First-principles data

According to r2SCAN, Zr3Mg2 intermetallic in R-3m, no. 166 has a lowest optical phonon at the zone centre (negative if imaginary) of 93.26 cm⁻¹. According to PET-OMat-S (machine-learned potential), CuAgCdGeS2Te2 in C2 (on the lattice of CuAgCdSiS2Te2) has a lowest optical phonon at the zone centre (negative if imaginary) of 20.41 cm⁻¹. At the HSE06 level, Ti3Sn in Pm-3m (-0.8% biaxial strain in the (001) plane) shows a lowest optical phonon at the zone centre (negative if imaginary) of 112.8 cm⁻¹. At the HSE06 level, ScRhNiIn intermetallic in F-43m, no. 216 shows a lowest optical phonon at the zone centre (negative if imaginary) of 127.7 cm⁻¹. At the r2SCAN level, ordered CdSe0.5Te0.5 in I-42d, no. 122 (0.5 GPa) shows a lowest optical phonon at the zone centre (negative if imaginary) of 37.22 cm⁻¹. At the r2SCAN+D3(BJ) level, the platinum titanium niobium sulfide PtTiNb2S8 in P3m1, no. 156 ((0001) biaxial strain, ε = +1.2%) shows a lowest optical phonon at the zone centre (negative if imaginary) of 22.17 cm⁻¹. According to PBEsol, In3Al2N4As in R3m, no. 160 ((10-10) biaxial strain, ε = -3%) has a lowest optical phonon at the zone centre (negative if imaginary) of 36.17 cm⁻¹. At the r2SCAN+D3(BJ) level, Sr4SSe3 in Pmmm shows a lowest optical phonon at the zone centre (negative if imaginary) of 72.08 cm⁻¹, a mean electronic relative permittivity of 4.621 and a long-wavelength refractive index (mean over directions) of 2.150. At the PET-OMat-S (machine-learned potential) level, NiAs-type barium oxide in P63/mmc, no. 194 (under uniaxial strain of +2.4% in the [1-100] direction, other dimensions fixed) shows a lowest optical phonon at the zone centre (negative if imaginary) of 73.66 cm⁻¹. At the Stillinger-Weber (force field) level, Hg2Zn4TeSSe4 in C2 (+3.6% shear strain between [100] and [010]) shows a lowest optical phonon at the zone centre (negative if imaginary) of 63.65 cm⁻¹. At the HSE06+D3 level, AsOF in P-1, no. 2 shows a lowest optical phonon at the zone centre (negative if imaginary) of 84.73 cm⁻¹. According to r2SCAN, FeB-type HfSi in Pnma (+1.5% biaxial strain in the (100) plane, other dimensions held) has a lowest optical phonon at the zone centre (negative if imaginary) of 102.5 cm⁻¹. According to rVV10, C2Cl4S2 in P21/c (at 6 GPa) has a lowest optical phonon at the zone centre (negative if imaginary) of 67.27 cm⁻¹. According to PET-MAD-S 1.6 (machine-learned potential), SrCaPt2Mg intermetallic in Imm2, no. 44 (lattice parameters set to SrCaPt2Ga values) has a lowest optical phonon at the zone centre (negative if imaginary) of 76.92 cm⁻¹. At the Hartree-Fock level, zinc orthovanadate in P-1, no. 2 shows a lowest optical phonon at the zone centre (negative if imaginary) of 79.73 cm⁻¹. According to SG4, MgZrN2 in I41/amd has a lowest optical phonon at the zone centre (negative if imaginary) of 178.6 cm⁻¹. According to PBEsol, Cu2CdGeSe2S2 in P1, no. 1 has a lowest optical phonon at the zone centre (negative if imaginary) of 57.99 cm⁻¹. According to PBEsol, YHOSe in P21/m, no. 11 ((001) biaxial strain, ε = -4.5%) has a lowest optical phonon at the zone centre (negative if imaginary) of 86.68 cm⁻¹. According to r2SCAN, TiFe5 intermetallic in F-43m, no. 216 (5 GPa) (remark: doubtful) has a lowest optical phonon at the zone centre (negative if imaginary) of 158.3 cm⁻¹. According to rVV10, sulphur dioxide in P212121, no. 19 (4 GPa) has a lowest optical phonon at the zone centre (negative if imaginary) of 81.63 cm⁻¹. According to r2SCAN, MnFeB2 in Amm2 (+3% biaxial strain in the (001) plane) has a lowest optical phonon at the zone centre (negative if imaginary) of 203.2 cm⁻¹. According to PBEsol, the scandium sulfide ScS2 in C2/m, no. 12 (lattice parameters set to LuS2 values) has a lowest optical phonon at the zone centre (negative if imaginary) of 108.7 cm⁻¹, a mean electronic relative permittivity of 8.892 and a long-wavelength refractive index (mean over directions) of 2.982. According to r2SCAN, ZrTiCo2Cu2In2 in P-4m2, no. 115 has a lowest optical phonon at the zone centre (negative if imaginary) of 66.78 cm⁻¹. According to SevenNet-0 (machine-learned potential), SbPSe in Immm, no. 71 has a lowest optical phonon at the zone centre (negative if imaginary) of -79.03 cm⁻¹.